{"formula": "ZnAlPSe", "sg": "R3m, rhombohedral", "case": "vacant zinc site (Va_Zn), in the growth that favours it most", "xc": "r²SCAN with HSE06 band edges", "remark": "further charges may be stable", "formation energy E_f of the defect with charge -1 for a Fermi level at the top of the valence band [eV]": 2.85, "formation energy E_f of the defect with charge -2 for a Fermi level at the top of the valence band [eV]": 4.35}
{"formula": "CrB-type niobium monoboride (010) surface", "case": "Nb termination above B", "xc": "r2SCAN", "surface energy γ [J/m²]": 3.46}
{"formula": "cubic aluminum arsenide", "case": "hydrogen-hydrogen pair (Hᵢ–Hᵢ)", "xc": "HSE06", "remark": "shallow levels aren't counted", "only stable charge state [e]": 0}
{"formula": "AgAlGeO₄ (100) surface", "sg": "I4̄, tetragonal", "case": "half a layer of O termination above O", "xc": "r2SCAN", "height of occupied surface states above the valence-band maximum (VBM) [eV]": 0.66, "mean in-plane tensile surface stress [N/m]": -0.3}
{"formula": "AuGeAs", "sg": "C2", "case": "O on As's site", "xc": "r²SCAN with HSE06 band edges", "(0/+1) level relative to the valence band maximum [eV]": 0.45, "(0/+1) level's depth below the conduction band minimum [eV]": 0.00}
{"formula": "Ba2ZnSi2O7", "sg": "C2/c", "case": "interstitial H, in the growth that favours it most", "xc": "r²SCAN with HSE06 band edges", "formation energy with the Fermi level at midgap [eV]": 1.15}
{"formula": "Heusler Pd₂HfSn", "sg": "Fm3̄m, cubic", "case": "neutral vacant palladium site (Va_Pd), Pd-rich", "xc": "r2SCAN", "energy of formation [eV]": 0.98}
{"formula": "Ca₃Si₉B₃₆C", "sg": "R3m, rhombohedral", "case": "neutral vacant boron site (Va_B), site 9b at 0.24 0.76 0.44, B-rich", "xc": "r2SCAN", "unrelaxed formation energy E_f [eV]": 3.84}
{"formula": "ordered Hf₀.₅Zr₀.₅O₂", "sg": "Pc, monoclinic", "case": "vacancy-hydrogen pair (Va_Zr–Hᵢ), an ordered alloy", "xc": "r2SCAN", "remark": "v_Zr can rearrange into a lower defect", "binding energy E_b for (Va_Zr–Hᵢ)⁻¹ from Va_Zr⁻² + Hᵢ⁺¹ (> 0 is attractive) [eV]": 1.73, "binding energy E_b for (Va_Zr–Hᵢ)⁻³ from Va_Zr⁻⁴ + Hᵢ⁺¹ (> 0 is attractive) [eV]": 2.27}
{"formula": "ordered GeSe₀.₂₅S₀.₇₅", "sg": "P1̄, triclinic", "case": "S_Se–Se_S double antisite, charge: 0", "xc": "r²SCAN+rVV10", "formation energy of a close antisite pair [eV]": -0.02}
{"formula": "Ge₃SeS₂", "sg": "P2₁/m, monoclinic", "case": "vanadium atom occupying a germanium lattice site, site 2e at 0.26 0.25 0.49, in the growth that favours it most", "xc": "r²SCAN+rVV10 with HSE06 band edges", "remark": "further charges may be stable", "formation energy with the Fermi level at midgap [eV]": 1.35}
{"formula": "rhombohedral germanium telluride", "case": "platinum at an interstitial site (Ptᵢ), in the growth that favours it most", "xc": "r²SCAN+rVV10 with HSE06 band edges", "remark": "further charges may be stable", "formation energy with the Fermi level at midgap [eV]": 2.12}
{"formula": "NbFeGe (120) surface", "sg": "Amm2, orthorhombic", "case": "Fe termination above Nb", "xc": "r2SCAN", "WF [eV]": 3.89}
{"formula": "anatase TiO2", "sg": "I41/amd", "case": "Be on Ti's site", "xc": "r²SCAN with HSE06 band edges", "remark": "further charges may be stable", "E_ZPL (electron capture, initial charge +1) [eV]": 2.08, "E_rel (e⁻ capture at q = +1) [eV]": 1.22, "average vibrational quantum for electron capture by a centre of charge +1 [meV]": 83, "classical nonradiative multiphonon (NMP) barrier for electron capture in charge state +1 [eV]": 0.15, "emission peak energy for radiative electron capture in charge state +1 [eV]": 0.86, "photoluminescence linewidth at room temperature for recombination of a conduction-band electron with the defect in charge state +1 [eV]": 0.78}
{"formula": "Sc₃Cu₂Al", "sg": "P4/mmm, tetragonal", "case": "neutral vacant scandium site (Va_Sc), site 2g at 0 0 0.32, Sc-rich", "xc": "r2SCAN", "energy of formation [eV]": 2.13}
{"formula": "YNiGa₂ (010) surface", "sg": "Cmcm, orthorhombic", "case": "Y termination above 2 Ga", "xc": "r2SCAN", "surface energy γ [J/m²]": 1.29}
{"formula": "calcium indate", "sg": "Fd3̄m, cubic", "case": "promethium atom occupying a calcium lattice site (Pm_Ca)", "xc": "r²SCAN with HSE06 band edges", "remark": "further charges may be stable; 4f levels left out", "(0/+1) level relative to the valence band maximum [eV]": 3.51, "(0/+1) level's depth below the conduction band minimum [eV]": 0.05}
{"formula": "hexagonal tantalum disilicide (101̄1) surface", "case": "half a layer of Si termination above Si", "xc": "r2SCAN", "surface energy γ [J/m²]": 1.99}
{"formula": "Dy₃CuGeSe₇", "sg": "P6₃, hexagonal", "case": "antimony atom occupying a germanium lattice site (Sb_Ge)", "xc": "r²SCAN with HSE06 band edges", "emission bandwidth at room temperature for hole capture by a center of charge 0 [eV]": 0.30}
{"formula": "(Sb₀.₈₇₅Rh₀.₁₂₅)₂Se₃", "sg": "P1, triclinic", "case": "randomly substituted solid solution", "xc": "HSE06", "remark": "The cell didn't keep the structure that is given, since its atoms moved up to 1.3 Å from their sites, so its values are those of a distorted form", "calculated E_gap [eV]": 0.89}
{"formula": "Cu₂CdGeSe₃S (010) surface", "sg": "Cm, monoclinic", "case": "half a layer of CuSe termination above CuSe", "xc": "r2SCAN", "WF [eV]": 5.52}
{"formula": "Ba₃CrO₅ (112) surface", "sg": "I4/mcm, tetragonal", "case": "half a layer of Ba termination above O", "xc": "r²SCAN+U", "site-projected magnetic moment of the outermost Cr atoms [μB]": 1.46}
{"formula": "wurtzite GaN", "sg": "P63mc", "case": "Fe on Ga's site", "xc": "r²SCAN with HSE06 band edges", "(+1/+2) level relative to the valence band maximum [eV]": 0.15, "(+1/+2) level's depth below the conduction band minimum [eV]": 3.05, "(0/+1) level relative to the valence band maximum [eV]": 0.53, "(0/+1) level's depth below the conduction band minimum [eV]": 2.67, "(−1/0) level relative to the valence band maximum [eV]": 3.03, "(−1/0) level's depth below the conduction band minimum [eV]": 0.16, "lab value": "GaN (wurtzite, P63mc): defect level below the conduction band 0.7 eV (for Fe, deep acceptor)"}
{"formula": "ordered Mg₀.₅Zn₀.₅Se", "sg": "Pmn2₁, orthorhombic", "case": "hydrogen at an interstitial site (Hᵢ), in the growth that favours it most", "xc": "r²SCAN+rVV10 with HSE06 band edges", "formation energy with the Fermi level at midgap [eV]": 1.99}
{"formula": "CaSnO3", "sg": "R-3", "case": "(10-14) surface, ending in O over 2 O", "xc": "r2SCAN", "surface relaxation Δz of the outer O atoms (relative to the slab center, outward positive) [Å]": -0.10}
{"formula": "ordered Ga₀.₂₅Al₀.₇₅N", "sg": "Cm, monoclinic", "case": "vacant nitrogen site (Va_N), site 2a at 0.44 0 0.76", "xc": "r²SCAN with HSE06 band edges", "no-phonon line energy for hole trapping by the defect in charge state 0 [eV]": 3.86, "relaxation energy for hole capture in charge state 0 [eV]": 0.80, "average phonon energy for hole capture in charge state 0 [meV]": 58, "Huang–Rhys factor (lower bound) for hole capture in the 0 charge state": 13.8, "ΔE_b (classical, nonradiative hole capture, q = 0) [eV]": 2.92, "luminescence peak if a centre of charge 0 captures a hole radiatively [eV]": 3.06}
{"formula": "AgCu₂NbSe₄", "sg": "P4̄2m, tetragonal", "case": "vacant niobium site (Va_Nb)", "xc": "DD-RSH-CAM", "remark": "further charges may be stable", "(−3/−2) level relative to the valence band maximum [eV]": 2.22, "(−3/−2) level's depth below the conduction band minimum [eV]": 0.25}
{"formula": "HgInAsSe", "sg": "R3m", "case": "(11-20) surface, ending in HgInAsSe over HgInAsSe", "xc": "r²SCAN+rVV10", "surface energy γ [J/m²]": 0.48}
{"formula": "Zn(V₀.₆₂₅Al₀.₃₇₅)₂O₄", "sg": "I4₁/a, tetragonal", "case": "randomly substituted solid solution", "xc": "HSE06", "calculated E_gap [eV]": 2.88}
{"formula": "LuCuAs₂ (100) surface", "sg": "P4/nmm, tetragonal", "case": "LuCuAs₂ termination above LuCuAs₂", "xc": "r2SCAN", "surface relaxation Δz of the outer Lu atoms (relative to the slab center, outward positive) [Å]": -0.29, "surface relaxation Δz of the outer Cu atoms (relative to the slab center, outward positive) [Å]": -0.34}
{"formula": "orthorhombic barium disilicide", "case": "arsenic atom occupying a silicon lattice site (As_Si), site 4c at 0.2 0.25 0.47, in the growth that favours it most", "xc": "r²SCAN with HSE06 band edges", "formation energy with the Fermi level at midgap [eV]": 0.74}
{"formula": "kesterite Cu2ZnGeS4", "sg": "I-4", "case": "(112) surface, ending in S (out of 4 S) over Cu2ZnGe, from the bulk band edges", "xc": "r2SCAN", "VBM depth below vacuum [eV]": 6.47}